TiMnO4 (space group Cccm), neutral H interstitial, 36-atom cell
functional: r2SCAN+rVV10
net spin magnetisation per cell: 19 Bohr magnetons
max. atomic spin moment ms: 2.970 Bohr magnetons

BaNiSi (space group Cmce), (001) facet, d_slab = 11.3 Å
functional: PBEsol
work function Φ: 3.9 eV

β-USi2 (space group P6/mmm), (11-20) surface, 4.0 Å film
functional: PBEsol+SOC
density of states within about 0.2 eV of the Fermi energy: 2.026 states/eV per atom

V5W4Ru, (101)-oriented slab, around 9 Å thick, {510} surface in the parent cubic setting
functional: HISS
work function Φ: 3.8 eV

YNi2Ge, (10-10)-oriented slab, approximately 10 Å thick, indexed in the ordered unit cell, with Pt on the outermost Ni sites
functional: HSE06
density of states within about 0.2 eV of the Fermi energy: 0.427 states/eV per atom

SrYAgSSe2 (space group Cmcm), (110) surface, 3.9 Å film
functional: MS1
CBM depth below vacuum: 3.2 eV

MnFeCo2Ni4 (space group P4/mmm), Pt substituting for Co (next to 4 Mn and 8 Ni), 1 in 8
functional: MS0
density of states within about 0.4 eV of the Fermi energy: 0.524 states/eV per atom
spin polarisation of the electronic states near the Fermi level: -26.14 %
net spin magnetisation per cell: 49.14 Bohr magnetons
max. atomic spin moment ms: 3.454 Bohr magnetons

Sc3Mo4 (space group I4/mmm), (100) surface, 6.3 Å film
functional: r²SCAN
calculated electronic band gap: 0.0 eV

ScIrRh6 (space group Fm-3m)
functional: rMS-RPBEl
density of states within about 0.4 eV of the Fermi energy: 0.860 states/eV per atom

La2Au4Ga3Al (space group C222), Zn substituting for Au (site 2 of 3), 1 in 12
functional: PBEsol
density of states within about 0.4 eV of the Fermi energy: 0.497 states/eV per atom

PtSi3As2 (space group P1), Ga at the Si position (site 1 of 6), site fraction 1/18
functional: r²SCAN
calculated largest gap near EF: 0.366 eV
calculated gap between the highest occupied and lowest unoccupied levels: 0.000 eV

SrCaAuAg (space group F-43m), (110) facet, d_slab = 5.2 Å
functional: r²SCAN
work function Φ: 2.4 eV